Calculated properties

| Formula | Space group | Case | Method | Remark | Result |
|---|---|---|---|---|---|
| amorphous GaZnO_x (Ga/Zn = 5/1) | - | O atom (neighbours Ga at 1.82 Å (which has 4 O), Ga at 1.92 Å (5 O), Ga at 1.98 Å (5 O)), melt-quench model no. 6, without defects, 1 eV smearing, energy calibration from the experimental ZnO peak position | r²SCAN with a full core hole | such values missed their lab check; a learned potential made the glass | X-ray absorption onset E_onset at the O K edge (0.25 Mb criterion) 532.60 eV; E_centroid (O K-edge XAS, 528–548 eV) 538.83 eV; O K-edge XAS peak position (1st of 3 peaks) 534.3 eV; hν at the 2nd of 3 O K-edge absorption maxima 539.5 eV; O K-edge photoabsorption peak location (no. 3 of 3) 542.9 eV |
| monoclinic hafnia | - | Nb-vacancy pair (Nb(Hf)–V(O)), charge -2, spin 1/2, on the O site with 4 Hf at a mean 2.20 Å, about C1 symmetry, nucleus: Hf with 7 O at 2.04 to 2.28 Å, 3.45 Å from the atom with the most spin | HSE | - | ∫(ρ↑ − ρ↓) dV over the atom's Voronoi cell 0.002 electrons; d-orbital spin population in the atom's PAW sphere 0.001 electrons |
| RuAl (CsCl-type) Σ9[1-10](221) STGB with Mn on Al sites | - | solute coverage 3.75 atoms/nm² | LDA + Landauer transport | the same calculation in r2SCAN missed its lab check on pure metals' clean boundaries; the solute hardly binds there; the solute's site lies off the boundary plane; what a magnetic solute adds depends strongly on the functional; may not be converged | RA of the spin-up channel alone 2.50 fΩ m²; specific resistance of the spin-down channel 2.03 fΩ m² |
| CF4 adsorbed on Si(111), with one Cl on each top Si atom | - | coverage 0.87 per nm², intact | r²SCAN+rVV10 | - | total Bader charge summed over the adsorbate atoms, net of nuclear charge -0.01 e; shift in the local vacuum level above the surface upon adsorption -0.01 eV |
| the aqueous oxidation of the Si-Si bond of SiH(SiH3)(OH)-SiH3 (a cluster model of silicon) by ClO⁻ | - | 3 further explicit waters, etchant at 1 mol/L, a second alternative to the lowest path found, multistep oxidation | r²SCAN-D4/SMD//B3LYP-D4 | this method missed its lab check; only the oxidant's O transfer was searched, and its Cl transfer may be much faster | Gibbs free energy barrier at 25 °C (largest rise from the reactants or any preceding minimum) 35.7 kJ mol⁻¹ |
| gas-phase abstraction SiH(N(CH3)2)3 + O → Si(N(CH3)2)3 + OH | - | - | PW6B95-D3(BJ) on a saddle from the learned potential OrbMol-v2 | not checked against measurements; DFT didn't confirm this saddle | triplet-path TS energy relative to the isolated reactants (electronic, no ZPE) -29.4 kJ mol⁻¹ |
| amorphous InZnO_x (In/Zn = 1/1) | - | O atom (bonded to 4 In; 3.53 Å from the defect) at interstitial H (charge -1; as H on metal; nearest metals Zn at 1.7 Å, In at 1.9 Å, Zn at 2.9 Å, Zn at 3.3 Å and Zn at 3.4 Å) | r²SCAN | not checked against measurements; a learned potential made the glass; usually not the lowest form at this charge; includes a lasting rearrangement of the glass; without the cell's charged background, about 0.2 eV higher per unit of positive charge; with the core hole its sign may differ | initial-state O 1s core-level shift (CLS) from the mean O binding energy in the defect-free film 0.19 eV; O 1s binding energy shift without final-state effects, relative to the same atom in the absence of the defect 0.06 eV |
| Au at an Ta site in a-Ni50Ta50 | - | site-averaged | PBEsol on r²SCAN geometries | not checked against measurements; a learned potential made the glass; only 2 sites gave a value; sites were chosen for an easy hop of the host's atom | solute–vacancy binding energy for an adjacent Ta vacancy (positive = attraction) 0.04 eV; ΔE‡ for the hop into a neighboring Ta vacancy 0.34 eV |
| 5-atom Nb cluster on the clean buckled-dimer Ge(100)-p(2×2) surface | - | lowest-energy structure lying parallel to the surface | r²SCAN+rVV10 | may include a change of the surface itself; an atom lies within the surface; the flat form isn't level | d_min(Nb-Nb) in the cluster 2.18 Å; distance to the nearest surface Ge atom 2.59 Å; Bader charge transfer from the cluster to the support (positive when the cluster loses electrons) 2.55 e; μ_spin(cluster), Hirshfeld 0.8 μB; E_adh (vs. isolated cluster at its as-adsorbed geometry, positive if bound) 14.18 eV |
| the aqueous oxidation of the Si-H bond of Si(OSiH3)2(SiH3)-H (a cluster model of silicon's native oxide) by ClO⁻ | - | 3 further explicit waters, etchant at 1 mol/L, multistep oxidation | PBE0-D3(BJ)/SMD//B3LYP-D4 | this method missed its lab check; the change with temperature is unreliable; only the oxidant's O transfer was searched, and its Cl transfer may be much faster | log10 of the pseudo-first-order Eyring rate constant per bond in s⁻¹ at 80 °C and 1 mol/L etchant 2.7 |
| wurtzite GaN | P63mc | P on N's site next to interstitial F, charge -1, Cs symmetry, local vibrational mode: the 3rd highest of 9, mostly of atoms other than the defect's F, in a phonon gap | HSE06 at r²SCAN's lattice | its lab check passed, but had no case like this; the structure may be metastable in r2SCAN | ω_harm 513 cm⁻¹ |
| Ar at the Σ5 (001) twist grain boundary in bcc Mo | - | one solute atom per 0.99 nm² | GGA-PBEsol | the same calculation in r2SCAN missed its lab check | minimum segregation energy over all sites, relative to a substitutional site in bulk Mo (negative if bound) -1.51 eV |